DFT results

[r2SCAN meta-GGA] rhombohedral ordered In0.125Ga0.875P (#160), S_P defect (site 3 of 8), substituted fraction x = 1/24: energy of substitution = 0.8 eV
[HSE06 hybrid DFT] rhombohedral La3Rh2 (#148), Hf_La defect (4-fold site), substituted fraction x = 1/18: energy of substitution = 0.6 eV
[r2SCAN+D3(BJ)-ATM] wurtzite-stannite Cu2HgSiS4, Re_Hg defect, substituted fraction x = 1/4 (remark: doubtful: it includes the strain energy of another functional's geometry): energy of substitution = 2.9 eV
[MS-B86bl] tetragonal BeCu2SiTe4 (#121), Pd_Cu defect, substituted fraction x = 1/8 (remark: doubtful: it includes the strain energy of another functional's geometry): energy of substitution = 0.1 eV
[r2SCAN meta-GGA] trigonal Mg3Y3Rh2Zn (#157), Hf_Y defect, substituted fraction x = 1/9: energy of substitution = 0.6 eV
[r2SCAN meta-GGA] trigonal MgCd2STe2 (#156), substitutional vanadium impurity at the cadmium site (next to 3 S and 1 Te), substituted fraction x = 1/8: energy of substitution = 0.7 eV
[HSE06 hybrid DFT] PdAu4Ag4 (I4/mmm), Pt substituting for Ag, 1 in 12: energy of substitution = 0.2 eV
[r2SCAN+rVV10] monoclinic V2IrCoGe2 (#6), Ni_Ir defect (site 3 of 4), substituted fraction x = 1/8: energy of substitution = 0.9 eV
[optB88-vdW] CdI2-type zirconium ditelluride, Na_Zr defect, substituted fraction x = 1/9 (remark: doubtful: it includes the strain energy of another functional's geometry): energy of substitution = 2.5 eV
[DFT-LDA] Ga7P2As5 (I-4m2), Te substituting for As (site 3 of 3), 1 in 10 (remark: doubtful: it includes the strain energy of another functional's geometry): energy of substitution = 1.1 eV
[DFT-LDA] ZrSnS3Se (Imm2), Nb substituting for Sn, 1 in 4 (remark: doubtful: it includes the strain energy of another functional's geometry): energy of substitution = -2.3 eV
[MACE-MPA-0+D3(BJ) (machine-learned potential)] monoclinic BaZrAs2O8 (#12), Ge_As defect, substituted fraction x = 1/8: energy of substitution = -0.1 eV
[r2SCAN meta-GGA] tetragonal BaLaMn2S5 (#123), I_S defect (site 2 of 2), substituted fraction x = 1/20 (remark: not the ground state): energy of substitution = 0.8 eV
[r2SCAN meta-GGA] cinnabar-type HgSe (P3221), Ge substituting for Hg, 1 in 12 (remark: doubtful: it includes the strain energy of another functional's geometry): energy of substitution = 0.7 eV
[r2SCAN meta-GGA] tetragonal Mn3Au4 (#139), substitutional vanadium impurity at the manganese site (14-fold site), substituted fraction x = 1/15 (remark: not the ground state): energy of substitution = 0.7 eV
[r2SCAN+rVV10] rhombohedral ordered Mg0.5Hg0.5O (#166), In_Mg defect, substituted fraction x = 1/13 (remark: doubtful): energy of substitution = 2.7 eV
[DFT-LDA] orthorhombic beryllium silicon nitride, Pd_Be defect, substituted fraction x = 1/8 (remark: doubtful: it includes the strain energy of another functional's geometry): energy of substitution = 6.9 eV
[HSE06 hybrid DFT] orthorhombic Sc3Cu (#62), Ni_Cu defect, substituted fraction x = 1/8: energy of substitution = -0.4 eV
[r2SCAN meta-GGA] tetragonal Na2NbF6 (#136), Sn_Nb defect, substituted fraction x = 1/4 (remark: doubtful): energy of substitution = 1.9 eV
[PET-OMat-S (machine-learned potential)] MgCdS2 (P3m1), Mn substituting for Cd (site 2 of 3), 1 in 9: energy of substitution = 0.1 eV
[HSE06 hybrid DFT] trigonal NiCuSn2 (#164), Al_Sn defect, substituted fraction x = 1/18: energy of substitution = 0.0 eV
[r2SCAN meta-GGA] tetragonal RuRh2Al3 (#123), Zn_Al defect (8-fold site), substituted fraction x = 1/12: energy of substitution = 1.4 eV
[OFR2] Nb6PtAl (Pm-3), Ge substituting for Al, 1 in 4 (remark: doubtful: it includes the strain energy of another functional's geometry): energy of substitution = -0.1 eV
[vdW-DF2] triclinic barium bismuthate (#2), Te_Bi defect (site 2 of 2), substituted fraction x = 1/6 (remark: doubtful: it includes the strain energy of another functional's geometry): energy of substitution = -0.9 eV
[GGA-PBEsol] delta-AuSn (#194), Cr_Au defect, substituted fraction x = 1/16: energy of substitution = 1.3 eV
[PET-OMAD-S (machine-learned potential)] hexagonal ditungsten trinitride, B_N defect (3-fold site), substituted fraction x = 1/24 (remark: doubtful: it includes the strain energy of another functional's geometry): energy of substitution = -3.8 eV
[r2SCAN+D3(BJ)-ATM] wolframite indium tantalate, Y_In defect, substituted fraction x = 1/4: energy of substitution = -5.4 eV
[r2SCAN meta-GGA] orthorhombic Ba2MgP2 (#72), O_P defect, substituted fraction x = 1/12: energy of substitution = -1.1 eV
[HSE06 hybrid DFT] tetragonal Cu2ZnGeTe4 (#121), Mg_Cu defect, substituted fraction x = 1/8 (remark: doubtful: it includes the strain energy of another functional's geometry): energy of substitution = -0.6 eV
[vdW-DF2] hexagonal Nb3Te4 (#176), Bi_Nb defect, substituted fraction x = 1/12 (remark: doubtful: it includes the strain energy of another functional's geometry): energy of substitution = 1.9 eV
[MS0] rhombohedral Mg4RhAu2Ag (#166), Sn_Mg defect (next to 3 Ag, 4 Au, 6 Mg and 1 Rh), substituted fraction x = 1/16 (remark: doubtful: it includes the strain energy of another functional's geometry): energy of substitution = 0.6 eV
[r2SCAN meta-GGA] monoclinic MgCo2V2O8 (#12), Sn_V defect, substituted fraction x = 1/4: energy of substitution = 4.6 eV